* InGaZnO4 (amorphous, quench rate = 3 K/ps), O atom (bonded to 3 In and 1 Ga at 1.89 to 2.31 Å), defect-free quenched configuration #5: r2SCAN with semicore states (remark: such values missed their lab check; a learned potential made the glass) oxygen-17 quadrupolar coupling C_Q 2.95 MHz